Simulation summary

According to r2SCAN+rVV10, LiBa2N in P42/nmc has a heat of formation of -0.4 eV atom⁻¹. According to r2SCAN+U, CuFe₂(AsO₄)₂(OH)₂ in P-1 has a heat of formation of -1.4 eV atom⁻¹. At the DFT-r2SCAN level, Zr5Si2Sb in I4/mcm shows a heat of formation of -0.9 eV atom⁻¹. According to DFT-r2SCAN, V₃AuN in Imma has a heat of formation of -0.7 eV atom⁻¹. At the DFT-r2SCAN level, La3Mg7Pt4 in C2/m shows a heat of formation of -0.8 eV atom⁻¹. According to DFT-r2SCAN, LaIrAl₄ in Cmcm has a heat of formation of -0.7 eV atom⁻¹. At the DFT-r2SCAN level, Sr₂MgGeN in P4/mmm shows a heat of formation of -0.6 eV atom⁻¹. According to DFT-r2SCAN, Rb₃CuGe₄ in Pmmn has a heat of formation of -0.2 eV atom⁻¹. At the DFT-r2SCAN level, ThFe₄Sb₁₂ in Im-3 shows a heat of formation of -0.1 eV atom⁻¹. At the r2SCAN+U level, Li₄VF₇ in F-43m shows a heat of formation of -3.2 eV atom⁻¹. At the DFT-r2SCAN level, HfZrMoPt in F-43m shows a heat of formation of -0.6 eV atom⁻¹. According to r2SCAN+rVV10, Na₂AgPaTe₄ in P2/m has a heat of formation of -0.8 eV atom⁻¹. At the DFT-r2SCAN level, Nb₅MoRu₂ in I4/mmm shows a heat of formation of -0.3 eV atom⁻¹. At the r2SCAN+rVV10 level, RbHg₂InBr₈ in P-1 shows a heat of formation of -0.9 eV atom⁻¹. At the r2SCAN+rVV10 level, Tl4OIBr in P21/m shows a heat of formation of -0.8 eV atom⁻¹. At the DFT-r2SCAN level, CaY₂Au₂ in P4/mbm shows a heat of formation of -0.8 eV atom⁻¹. According to DFT-r2SCAN, YZrGe₄ in Amm2 has a heat of formation of -0.7 eV atom⁻¹. According to DFT-r2SCAN, YNiRhGa₂ in P4/nmm has a heat of formation of -0.8 eV atom⁻¹. According to DFT-r2SCAN, SrCrCoP₂ in I-4m2 has a heat of formation of -0.8 eV atom⁻¹. According to DFT-r2SCAN, SrCa₃Pu₂N₆ in C2/m has a heat of formation of -1.3 eV atom⁻¹. According to DFT-r2SCAN, Nb₈Au in I4/mmm has a heat of formation of -0.1 eV atom⁻¹. According to DFT-r2SCAN, Mg₃Rh₂Cu in P4/mmm has a heat of formation of -0.4 eV atom⁻¹. According to DFT-r2SCAN, Rh3H8 in Pm-3m has a heat of formation of 0.0 eV atom⁻¹. According to DFT-r2SCAN, Sc₃Pd₄Zn₂ in C2/m has a heat of formation of -0.8 eV atom⁻¹.